DFT results

When a Mn-on-Ga substitution next to a S-on-N substitution in wurtzite GaN (charge 0, spin 5/2, about Cs symmetry, nucleus: Ga with 4 N at 1.91 to 1.97 Å, 3.3 Å from the atom with the most spin) is calculated with hybrid DFT (HSE06), the quadrupole coupling eQVzz/h of ⁶⁹Ga is -13.0 MHz, the field-gradient asymmetry η is 0.19, the net spin on the atom (in its Voronoi cell) is 0.008 electrons, the net s spin on the atom (in its PAW sphere) is 0.002 electrons, the net p spin on the atom (in its PAW sphere) is 0.004 electrons and the net d spin on the atom (in its PAW sphere) is 0.002 electrons.